We ran r2SCAN on ScAl2V8(BO3)11 (space group R32, No. 155) and found that its volume per atom is 8.9 A^3/atom.

We ran r2SCAN on cubic perovskite strontium ferrate(IV) and found that its volume per atom is 11.2 A^3/atom.

We ran r2SCAN on NbMo2Ga (space group P42/mmc, No. 131) and found that its volume per atom is 15.7 A^3/atom.

We ran r2SCAN+rVV10 on GeOsS (space group Pmn21) and found that its volume per atom is 15.8 A^3/atom.

We ran r2SCAN+D4 on Ge2Te3 (space group R-3) and found that its volume per atom is 34.3 A^3/atom.

When ThWBeB3 (space group Pbam, No. 55) is calculated with HSE06, the volume per atom is 11.9 A^3/atom.

When CoRuSiP (space group Pmn21) is calculated with r2SCAN, the volume per atom is 12.4 A^3/atom.

When ZnAl2Te4 (space group I-42m) is calculated with HSE06, the volume per atom is 30.9 A^3/atom.

We ran r2SCAN+rVV10 on Ba5Zr2Ti2WN10 (space group P4) and found that its volume per atom is 16.8 A^3/atom.

When Ga2Si2As2TeSe (space group P3m1) is calculated with vdW-DF3-opt2, the volume per atom is 25.1 A^3/atom.

We ran r2SCAN+rVV10 on HfGeSe3 (space group R3m, No. 160) and found that its volume per atom is 25.0 A^3/atom.

When Ti4Nb3Ni (space group P4/mmm, No. 123) is calculated with r2SCAN, the volume per atom is 16.4 A^3/atom.

We ran HSE06 on PbZnO2 (space group Cmcm, No. 63) and found that its volume per atom is 16.8 A^3/atom.

We ran r2SCAN+rVV10 on HgTe2 (space group P-421m, No. 113) and found that its volume per atom is 33.6 A^3/atom.

We ran r2SCAN on BeInAlS4 (space group I-4) and found that its volume per atom is 20.8 A^3/atom.

When YWN3 (space group Pnma) is calculated with r2SCAN, the volume per atom is 14.8 A^3/atom.